Crystal & Space group & Case & Method & Remark & Result & expt. \\
\hline
cubic Ag$_9$MgAl$_7$Se$_{16}$ & No. 218 & - & r2SCAN+rVV10 & - & shear elastic modulus 16 GPa; Young's modulus (Y) 43 GPa & - \\
tetragonal Cu$_3$AlTe$_2$I$_2$ & No. 115 & - & DFT (r2SCAN) & - & shear elastic modulus 21 GPa; Young's modulus (Y) 54 GPa & - \\
orthorhombic rubidium carbodiimide & No. 71 & - & r2SCAN+rVV10 & - & shear elastic modulus 5 GPa; Young's modulus (Y) 14 GPa & - \\
orthorhombic tristrontium tungstate & No. 64 & - & r2SCAN+U & - & theoretical E$_g$ (direct) 3.59 eV & - \\
cubic Ti$_3$GaN & No. 221 & - & DFT (r2SCAN) & - & root-mean-square band velocity at E$_F$ 1.59 10⁵ m/s; unscreened plasma frequency along a 1.91 eV; plasma frequency along the b axis 1.91 eV; ω$_p$ (E ∥ c) 1.91 eV & - \\
tetragonal ordered Cs$_{0.5}$K$_{0.5}$I & No. 123 & - & G₀W₀@r2SCAN (with r2SCAN's spin-orbit coupling added) & - & theoretical lowest direct energy gap at the G0W0 level including spin–orbit interaction 5.93 eV; theoretical G₀W₀+SOC gap difference E$_g$(direct) − E$_g$(fundamental) 0.09 eV & - \\
orthorhombic Dy$_9$S$_8$F$_{11}$ & No. 44 & (0 1 0) face & r2SCAN+rVV10 & - & surface energy σ 0.70 J/m^2 & - \\
tetragonal ScHfZrN$_3$ & No. 107 & - & DFT (r2SCAN) & - & formation energy per atom -2.04 eV per atom & - \\
pyrite-type magnesium ditelluride & - & (3 0 2) face & r2SCAN+rVV10 & - & surface energy σ 0.55 J/m^2 & - \\
rhombohedral KNaSn$_2$Cl$_6$ & No. 146 & (2-1-16) face & r2SCAN+rVV10 & - & surface energy σ 0.21 J/m^2 & - \\
hexagonal Nb$_5$MoB$_{12}$ & No. 191 & - & DFT (r2SCAN) & - & atomic volume 9.1 Å³ per atom & - \\
cubic perovskite barium bismuthate & - & - & r2SCAN+rVV10, for the best-conducting or the mean polarisation & - & interband onset energy (interband ε₂ = 1, best-conducting or average polarisation) 2.83 eV; E$_{pl}$ of the lowest plasmon mode (best-conducting or average polarization) 1.82 eV & - \\
monoclinic ScBr$_2$Cl & No. 12 & - & r2SCAN+rVV10 & - & formation energy per atom -2.10 eV per atom & - \\
monoclinic Bi$_2$CoMnO$_6$ & No. 14 & - & r2SCAN+U, averaged at 300 K & - & average effective mass of holes 1.34 m0 & - \\
orthorhombic Ti$_2$N$_2$ICl & No. 51 & - & hybrid DFT (HSE06) & - & theoretical bandgap energy 0.95 eV & - \\
tetragonal Fe$_2$VAl & No. 119 & - & DFT (r2SCAN) & - & magnetic moment 0.80 Bohr magnetons per atom & - \\
W2TeSeS2 & Amm2 & - & Boltzmann equation in r2SCAN+rVV10 & - & fractional contribution of intermode tunnelling to κ$_{ph}$ at T = 300 K from the phonon Boltzmann equation in r2SCAN 0.68 %; average phonon linewidth-to-frequency ratio at 300 K from the Boltzmann transport equation with r2SCAN 0.22 %; average lattice thermal conductivity at 300 K (r2SCAN+rVV10) 29.02 W/m·K & - \\
rhombohedral LiBa$_3$CeMgCd$_4$As$_7$ & No. 160 & - & DFT (r2SCAN) & - & crystal density 5.62 g cm⁻³; formation energy ΔE$_{cp}$ relative to the most competing phases 16 meV atom⁻¹; cohesive energy (E$_{coh}$) 3.21 eV per atom & - \\
trigonal K$_2$Pr$_3$CuIn$_2$SeS$_6$ & No. 156 & - & r2SCAN+rVV10 & 4f moments left out & magnetic moment 0.00 Bohr magnetons per atom & - \\
monoclinic ZnSc$_8$Hf$_6$N$_{15}$ & No. 12 & (1 0 -2) face & DFT (r2SCAN) & - & surface energy σ 1.50 J/m^2 & - \\
hexagonal silver(I) oxide & - & - & r2SCAN+rVV10 & - & formation energy per atom -0.08 eV per atom & Ag2O (phase not stated): formation enthalpy -31 kJ/mol, or -0.107 eV/atom (from decomposition to the elements) \\
HfZr & R-3m & - & r2SCAN+D4 & - & crystal density 9.84 g cm⁻³; formation energy ΔE$_{cp}$ relative to the most competing phases 103 meV atom⁻¹; density of states at the Fermi energy 1.41 per eV per atom & - \\
monoclinic NaLiMo$_2$O$_4$ & No. 12 & - & r2SCAN+U & - & formation energy per atom -2.00 eV per atom & - \\
cubic ordered Hf$_{0.25}$Zr$_{0.75}$N & No. 221 & - & DFT (r2SCAN) & - & atomic volume 11.9 Å³ per atom & - \\
tetragonal silver aluminium telluride & No. 115 & - & r2SCAN+rVV10 & - & crystal density 5.36 g cm⁻³; cohesive energy (E$_{coh}$) 3.35 eV per atom & - \\
monoclinic Y$_2$Sc$_2$Te$_3$Se$_2$S$_2$ & No. 10 & (1 0 -1) face & DFT (r2SCAN) & - & surface energy σ 0.30 J/m^2 & - \\
tetragonal copper(II) oxide & No. 131 & temperature: 300 & Boltzmann equation in r2SCAN+U & - & mean fractional linewidth ⟨Γ/ω⟩ at T = 300 K from the r2SCAN+U phonon Boltzmann equation 0.80 %; proportion of κ$_{lat}$ due to intermode phonon tunnelling at 300 K (Boltzmann transport, r²SCAN+U) 0.61 % & - \\
monoclinic WTeSe & No. 12 & - & HSE06+D3 & - & crystal density 9.95 g cm⁻³; formation energy ΔE$_{cp}$ relative to the most competing phases 32 meV atom⁻¹ & - \\
InPaO3 & Pm-3m & - & hybrid DFT (HSE06) & - & formation energy per atom -2.74 eV per atom & - \\
tetragonal ordered Cd$_{0.5}$Zn$_{0.5}$S & No. 115 & - & r2SCAN+rVV10 & - & formation energy per atom -0.86 eV per atom & - \\
Ti4O3NF4 & P4/mmm & - & r2SCAN, for the best-conducting or the mean polarisation & above a zero of ε1 at 0.69 eV that is too damped to count & E$_{pl}$ of the lowest plasmon mode (best-conducting or average polarization) 11.23 eV & - \\
CsLa2Ag3Te5 & Cmcm & - & r2SCAN+rVV10 & - & crystal density 6.32 g cm⁻³; formation energy ΔE$_{cp}$ relative to the most competing phases -8 meV atom⁻¹; cohesive energy (E$_{coh}$) 3.97 eV per atom & - \\